DFT results

- SnPbSeTe in #129, biaxial ε∥ = -0.75%, (001) plane: TASK median optical transition energy 2.238 eV
- Na4Y2ScInS8 in #12, biaxial ε∥ = +3%, (100) plane: DFT-PBEsol median optical transition energy 5.318 eV, E_strained − E_unstrained 11.29 meV per atom, average of the two in-plane principal stresses (tension taken as positive) 2.758 GPa
- thortveitite-type magnesium pyrophosphate: mBJ median optical transition energy 16.35 eV
- chalcopyrite CuBSe2 in I-42d, -0.5% biaxial strain in the (100) plane: DFT (r2SCAN) median optical transition energy 5.048 eV, E_strained − E_unstrained 0.427 meV per atom, average of the two in-plane principal stresses (tension taken as positive) -0.769 GPa
- BaAgPO4 in #112: DFT-PBEsol median optical transition energy 9.688 eV
- nitrogen (N) in #20: r²SCAN+D3(BJ) median optical transition energy 12.07 eV
- AgGaSO in #7, ordering with P1 symmetry, 50% of pairs unlike: evGW@r²SCAN median optical transition energy 7.694 eV
- MgC2 in P42/mnm: MS2 median optical transition energy 6.945 eV
- Zn5HgTe6 in #1: AK13 median optical transition energy 3.599 eV
- copper(I) dicyanamide (CuC2N3) in #63: rev-vdW-DF2 median optical transition energy 5.020 eV
- chalcopyrite cadmium silicon arsenide in #122: rMS-RPBEl median optical transition energy 3.570 eV
- magnesium orthogermanate (Mg2GeO4) in #12: DFT (r2SCAN) median optical transition energy 11.34 eV
- PtC2O4 in #14: r²SCAN+rVV10 median optical transition energy 6.771 eV
- CdHfF6 in #123, ordering with P4/mmm symmetry, 67% of pairs unlike: DFT-PBEsol median optical transition energy 11.38 eV, relative energy vs. Fm-3m ordering 54.58 meV per atom
- Ba2LaAcO4I2 in #38: DFT-PBEsol median optical transition energy 6.971 eV
- BaGeAs2O8 in #12, biaxial ε∥ = +0.8%, (001) plane: DFT (r2SCAN) median optical transition energy 10.71 eV, E_strained − E_unstrained 0.864 meV per atom, average of the two in-plane principal stresses (tension taken as positive) 1.528 GPa